First-principles data

compound & symmetry & case & method & calculated E$_{g}$ [eV] \\
\hline
BaRh$_{2}$In & - & film, in (10$\bar{1}$0) orientation,, about 12 Å thick (on the ordered crystal's own axes), with Cu for the outermost Rh & HSE & 0.00 \\
BaYPt2 & P4/mmm & (110) surface, 7.5 Å film & HSE12 & 0.00 \\
PdPtGe & P6$_{3}$mc, No. 186 & - & HSE & 0.00 \\
WC-type ZrSe(11$\bar{2}$0) surface & - & 10.6 Å film & HSE & 0.00 \\
CaAl$_{2}$Se$_{4}$ & I422, No. 97 & - & GW (G0W0 from r2SCAN) & 4.31 \\
Ta$_{4}$AuC$_{2}$As & P$\bar{6}$m2, No. 187 & - & HSE & 0.00 \\
PdCu$_{2}$Sn$_{4}$ & R$\bar{3}$m, No. 166 & - & rMS-RPBEl & 0.00 \\
Mg$_{2}$Pd$_{4}$Pt$_{2}$B & I4/mmm, No. 139 & - & HSE & 0.00 \\
SiGeS$_{2}$ & Cm, No. 8 & - & r2SCAN+D3(BJ)-ATM & 0.23 \\
Ni2AgIn2 & P3m1 & - & HSE & 0.00 \\
Zr$_{2}$NbSi$_{2}$(101) surface & P4/mbm, No. 127 & 11.4 Å film & HSEsol & 0.00 \\
BeHfSi(11$\bar{2}$0) surface & P6$_{3}$/mmc, No. 194 & 5.5 Å film & GAM & 0.00 \\